DFT results

We ran r2SCAN on HSE06 geometries on B_{Si}-B_{Si} in β-silicon carbide (3C polytype, charge -1, spin 1/2, about Cs symmetry, nucleus: C with 4 Si at 1.88 to 1.90 Å, 2.96 Å from the atom with the most spin, mean of 2 alike) (remark: in a test radical the isotropic part was over 25% off the all-electron value) and found that its ¹³C isotropic hyperfine parameter a_iso is 16.9 MHz and its ¹³C anisotropic hyperfine parameter b (A∥ = a + 2b) is 4.15 MHz.

When Co_{C} in carbon in Fd-3m (charge -2, spin 3/2, about Td symmetry, nucleus: C with 4 C at 1.54 to 1.56 Å, 2.95 Å from the atom with the most spin, mean of 12 alike) is calculated with r2SCAN on HSE06 geometries (remark: in a test radical the isotropic part was over 25% off the all-electron value), the ¹³C isotropic hyperfine parameter a_iso is 2.91 MHz and the ¹³C anisotropic hyperfine parameter b (A∥ = a + 2b) is 0.47 MHz.